Calculated properties

4-layer WS2 with AbA CaC AbA BcB stacking, site letters run upward through the stack, cations lowercase and anions uppercase by HSE06 on r2SCAN+rVV10 geometries (remark: not checked against measurements) -> change in average atomic-site electrostatic potential from layer 1 to layer 2 (numbered from the bottom up) 53.9 mV, change in average atomic-site electrostatic potential from layer 2 to layer 3 (numbered from the bottom up) -48.9 mV, change in average atomic-site electrostatic potential from layer 3 to layer 4 (numbered from the bottom up) -54.2 mV
4-layer stack of BN in Ab Bc Ab Ba stacking, site letters run upward through the stack, cations lowercase and anions uppercase by optB86b-vdW (remark: not checked against measurements) -> change in average atomic-site electrostatic potential from layer 1 to layer 2 (numbered from the bottom up) 156.9 mV, change in average atomic-site electrostatic potential from layer 2 to layer 3 (numbered from the bottom up) -136.3 mV, change in average atomic-site electrostatic potential from layer 3 to layer 4 (numbered from the bottom up) -26.0 mV
a 4-layer stack of H-MoTe2 in AbA BcB AbA BaB stacking, sites lettered from the bottom, anions in capitals by rev-vdW-DF2 (remark: not checked against measurements) -> change in average atomic-site electrostatic potential from layer 1 to layer 2 (numbered from the bottom up) -43.4 mV, change in average atomic-site electrostatic potential from layer 2 to layer 3 (numbered from the bottom up) 52.6 mV, change in average atomic-site electrostatic potential from layer 3 to layer 4 (numbered from the bottom up) -7.7 mV
5-layer stack of MoS2 in AbA CaC AbA BcB CaC stacking, site letters run upward through the stack, cations lowercase and anions uppercase by DFT-LDA (remark: not checked against measurements) -> change in average atomic-site electrostatic potential from layer 1 to layer 2 (numbered from the bottom up) 95.0 mV, change in average atomic-site electrostatic potential from layer 2 to layer 3 (numbered from the bottom up) -81.1 mV, change in average atomic-site electrostatic potential from layer 3 to layer 4 (numbered from the bottom up) -82.2 mV, change in average atomic-site electrostatic potential from layer 4 to layer 5 (numbered from the bottom up) -96.5 mV